Calculated properties

With PBE, we obtain for Fe3CoNi2 (C2/m) a shortest Ni–X distance (X in the first shell) of 2.493 Å and a longest Ni bond length in the first coordination shell of 2.561 Å.
With PBE, we obtain for W2S3Se (P3m1) (remark: doubtful: it includes the strain energy of another functional's geometry) an E_f of -0.77 eV/atom.
With PBE, we obtain for SnGeSe2 (Cm) (remark: doubtful: it includes the strain energy of another functional's geometry) a ΔE relative to the Pmc21 configuration of 0.055 meV per atom.
With MACE-MPA-0 (machine-learned potential), we obtain for Nb2S5 (C2) (remark: doubtful: the cell is unstable against strain in DFT) a bulk modulus B of 16 GPa.
With GW (G₀W₀@PBE), we obtain for ZrTiCo2As2 (P-4m2) a calculated lowest direct band-gap energy E_dir of 1.881 eV.
Calculations on Y2RuAlO6 (Fm-3m) with PBE yield an E_f of -2.43 eV/atom.
With MS2, we obtain for Ni2AgSn (Fm-3m) (+1.5% uniaxial deformation along [111]) a calculated band gap of 0.00 eV.
Calculations on WO3 (Pm-3m) (under biaxial strain of +1.5% in the (001) plane, other dimensions fixed) with PBE yield a softest optical mode frequency at q = 0 (negative if unstable) of -366.1 cm-1.